Calculations on the (100) surface of PdNiGeSi (Pmn21) (8.3 Å film) with r2SCAN yield a surface energy per unit area of 1.44 J/m2.
With r2SCAN, we obtain for CsSbF4 (C2) an electron effective mass of 1.27 mₑ.
With HSE06, we obtain for a (11-20)-oriented surface of CdKSbCl6 (#149) (10.3 Å film) a theoretical min. direct gap of 4.373 eV.
Calculations on selenium replacing carbon (Se_C) in GaNb2C MAX phase (1 in 8) with r²SCAN+SOC yield a density of states N(E) averaged over approximately EF ± 0.4 eV of 0.460 states/eV per atom.
With r2SCAN, we obtain for the (110) surface of NaO3Cl (P213) (9.3 Å film) an ionization energy of 6.77 eV.
With r2SCAN, we obtain for Nb substituting for Hf in La3HfBi5 (P63/mcm) (1 in 4) a unit-cell edge length a of 9.861 Å, a cell parameter along the c axis of 6.539 Å, a ⟨d⟩ from the doped site to its 8 NNs of 3.027 Å and a relative change in volume per atom of -0.531 %.
With r²SCAN+rVV10, we obtain for a (101)-oriented surface of Al5Cu4Ni (#123) (5.8 Å film) (remark: doubtful) a density of states N(E) averaged over approximately EF ± 0.2 eV of 0.414 states/eV per atom.
Calculations on a two-dimensional crystal of MoWS2Se2 (#12) (1 layer) with HSE06+D3 (remark: doubtful) yield an electron affinity (EA) of 3.37 eV.